Simulation summary

Within r2SCAN, tetragonal Mg$_{4}$CuZn (I422, tetragonal) is found to have a V/N of 18.5 A^3/atom.

orthorhombic NbCuNi$_{6}$ (Cmmm, orthorhombic) (-1% biaxial strain parallel to (001)) was studied in r2SCAN+SOC, where its V/N equals 11.3 A^3/atom.

Within r2SCAN, rhombohedral Ge$_{5}$Si$_{3}$ (R3m, rhombohedral) (-1.2% uniaxial strain parallel to [11$\bar{2}$0]) is found to have a V/N of 21.5 A^3/atom.

Within LDA, TiNbWAl (P4mm) (at 7.5 GPa) is found to have a V/N of 15.1 A^3/atom.